DFT results

| formula | space group | case | functional | remark | result |
|---|---|---|---|---|---|
| V6IrAu | Pm-3 | - | LDA | - | calculated bandgap 0.00 eV |
| KAuSe(010) slab | Cmcm | 12.2 Å film | WC | - | electron affinity 2.38 eV |
| BaRh4SO7 | Cm | middle pair | PBE0 | doubtful: it includes the strain energy of another functional's geometry | binding energy Eb of the defect pair (negative for attraction) 0.273 eV |
| CdI2-type CaI2 | P-3m1 | 2D form, 1 layer | r2SCAN+D3(BJ) | - | valence band maximum below the vacuum level 7.03 eV |
| Ta5WAl2C4 | P-3m1 | neutral B in an interstitial position, 48-atom cell | N12 | - | average DOS within approximately ±0.4 eV of the Fermi level 0.339 states/eV per atom |
| Ni6Co8AlRu | I4/mmm | - | PBEsol | - | volume per atom 10.7 Å3/atom |
| La2RhSn4 | Amm2 | - | r2SCAN | - | Debye temperature from elastic constants 235.1 K |
| BaMgCu(100) slab | P4/nmm | 8.7 Å film | PBEsol | - | work function φ 2.91 eV |
| Ir2O2F3 | C2/c | - | SevenNet-0 (machine-learned potential) | - | VRH shear modulus G 29.58 GPa; modulus of elasticity (Hill average) 80.95 GPa; Voigt-Reuss-Hill Poisson ratio ν_VRH 0.368; vL (polycrystal) 3.930 km/s; isotropic aggregate VS 1.794 km/s; Debye temperature from elastic constants 261.4 K |
| rhombohedral perovskite LaAlO3 | - | Hg incorporated on the Al sublattice, 1 in 14 | r2SCAN+D4 | - | energy of substitution 11.63 eV |
| Mo3Pd13 | Amm2 | Pt substituting for Pd (site 1 of 7), 1 in 26 | r2SCAN+rVV10 | - | energy of substitution -0.25 eV |
| Y3Al2 | P4/mbm | - | mBEEF | - | average DOS within approximately ±0.4 eV of the Fermi level 0.970 states/eV per atom |
| BaMnP2S8 | P-3 | - | PBEsol+DMFT | - | highest long-lived on-site d-electron moment in the paramagnetic (PM) phase 3.286 μ_B; highest instantaneous on-site magnetic moment of the d electrons 3.507 μ_B |
| Ta3Se4 | P63/m | (0001) surface, 8.5 Å film | BLYP | - | calculated bandgap 0.00 eV |
| chalcopyrite AgInTe2 | - | Re incorporated on the Ag sublattice, 1 in 10 | r2SCAN+D3(BJ) | doubtful: the moment doesn't fit the electron count, so bands are partly filled on this k-mesh | calculated energy of the lowest unoccupied state relative to the highest occupied state 0.000 eV |
| CsUCuS3 | Cmcm | Cd incorporated on the Cu sublattice, 16.7% Cd | PBEsol | - | average DOS within approximately ±0.4 eV of the Fermi level 0.997 states/eV per atom; spin polarization ratio near the Fermi energy 97.22 %; total spin magnetic moment of the cell 13 μ_B; max. atomic spin moment ms 1.891 μ_B |